CaLa4Si3O13 (P6_3, no. 173); r²SCAN; κ_lat along the a axis at 300 K from the phonon Boltzmann equation in r2SCAN: 1.80 W m⁻¹ K⁻¹; component of the lattice thermal conductivity tensor along b at 300 K (DFT-r2SCAN, BTE): 1.80 W m⁻¹ K⁻¹; lattice thermal conductivity along [001] at 300 K obtained by solving the BTE with r2SCAN force constants: 2.03 W m⁻¹ K⁻¹; Λ50 at 300 K (phonon BTE, r2SCAN): 24.9 nm; average lattice thermal conductivity κL at 300 K without isotope scattering (Boltzmann transport equation, r2SCAN): 1.89 W m⁻¹ K⁻¹; four-phonon (4ph) share of scattering among the phonons responsible for heat transport at 300 K from the Peierls–Boltzmann equation in r2SCAN: 18.6 %; vs measured: CaLa4Si3O13 (P63/m): thermal conductivity 1.9 W/(m K) (single crystal, along a), thermal conductivity 1.9 W/(m K) (single crystal, along c)